Simulation summary

Q: What does r²SCAN give for Cu₃Si₂ (R3̄m, no. 166)?
A: The minimum over directions of the phonon-limited resistivity ρ at room temperature (r2SCAN, with SOC correction if any) is 8.66 uOhm cm.

Task: estimate the r²SCAN result for N₃ScZr₂ (C2/m, no. 12) (spin-orbit: if heavy).
Answer: minimum over directions of the phonon-limited resistivity ρ at room temperature (r2SCAN, with SOC correction if any) 15.85 uOhm cm, ratio of worst-direction to best-direction resistivity in r2SCAN, after any SOC correction 1.17, phonon-limited electrical resistivity at 77 K from the Ziman formula 1.19 uOhm cm, temperature coefficient of the phonon-limited resistivity at room temperature (r2SCAN, with any spin-orbit correction) 0.454 % per K, electron transport relaxation time τtr at room temperature (Drude model, r2SCAN, incl. any SOC correction) 7.0 fs and plasma energy ħω_p calculated with r2SCAN, including any SOC shift 6.41 eV

Q: What does r²SCAN give for GaGe₇Zr₄ (Pmm2, no. 25) (spin-orbit: if heavy)?
A: The minimum over directions of the phonon-limited resistivity ρ at room temperature (r2SCAN, with SOC correction if any) is 19.39 uOhm cm, the ratio of worst-direction to best-direction resistivity in r2SCAN, after any SOC correction is 3.56, the r2SCAN Ziman electron-phonon resistivity at 77 K, SOC-corrected where applicable is 3.67 uOhm cm, the phonon-limited (1/ρ)(dρ/dT) at room temperature is 0.371 % per K, the electron transport relaxation time τtr at room temperature (Drude model, r2SCAN, incl. any SOC correction) is 18.2 fs and the plasma energy ħω_p calculated with r2SCAN, including any SOC shift is 3.10 eV.

Q: What does r²SCAN give for AgMgY (P6̄2m, no. 189)?
A: The minimum over directions of the phonon-limited resistivity ρ at room temperature (r2SCAN, with SOC correction if any) is 22.96 uOhm cm.

Task: estimate the r²SCAN result for ZrNb3 (Immm).
Answer: minimum over directions of the phonon-limited resistivity ρ at room temperature (r2SCAN, with SOC correction if any) 37.91 uOhm cm

Task: estimate the r²SCAN result for La2TmSi2 (P4/mbm).
Answer: minimum over directions of the phonon-limited resistivity ρ at room temperature (r2SCAN, with SOC correction if any) 126.42 uOhm cm

Q: What does r²SCAN give for NiSi₂Y₂Zn (Pmm2, no. 25)?
A: The minimum over directions of the phonon-limited resistivity ρ at room temperature (r2SCAN, with SOC correction if any) is 23.41 uOhm cm.

Q: What does r²SCAN give for CInV₂ (P6₃/mmc, no. 194)?
A: The minimum over directions of the phonon-limited resistivity ρ at room temperature (r2SCAN, with SOC correction if any) is 23.43 uOhm cm.

Task: estimate the r²SCAN result for RhSi (Pnma).
Answer: minimum over directions of the phonon-limited resistivity ρ at room temperature (r2SCAN, with SOC correction if any) 24.82 uOhm cm

Task: estimate the r²SCAN result for InMoZr₂ (Fm3̄m, no. 225) (spin-orbit: if heavy).
Answer: minimum over directions of the phonon-limited resistivity ρ at room temperature (r2SCAN, with SOC correction if any) 35.39 uOhm cm, ratio of worst-direction to best-direction resistivity in r2SCAN, after any SOC correction 1.00, r2SCAN Ziman electron-phonon resistivity at 77 K, SOC-corrected where applicable 5.82 uOhm cm, temperature coefficient of the phonon-limited resistivity at room temperature (r2SCAN, with any spin-orbit correction) 0.358 % per K, electron transport relaxation time τtr at room temperature (Drude model, r2SCAN, incl. any SOC correction) 11.6 fs and plasma energy ħω_p calculated with r2SCAN, including any SOC shift 3.45 eV

Q: What does r²SCAN give for N₂ScTi₂ (R3̄m, no. 166) (spin-orbit: if heavy)?
A: The minimum over directions of the phonon-limited resistivity ρ at room temperature (r2SCAN, with SOC correction if any) is 37.15 uOhm cm, the ratio of worst-direction to best-direction resistivity in r2SCAN, after any SOC correction is 1.09, the r2SCAN Ziman electron-phonon resistivity at 77 K, SOC-corrected where applicable is 2.41 uOhm cm, the temperature coefficient of the phonon-limited resistivity at room temperature (r2SCAN, with any spin-orbit correction) is 0.448 % per K, the electron transport relaxation time τtr at room temperature (Drude model, r2SCAN, incl. any SOC correction) is 12.6 fs and the plasma energy ħω_p calculated with r2SCAN, including any SOC shift is 3.19 eV.

Task: estimate the r²SCAN result for N₃ScTi₂ (P3̄m1, no. 164).
Answer: minimum over directions of the phonon-limited resistivity ρ at room temperature (r2SCAN, with SOC correction if any) 24.11 uOhm cm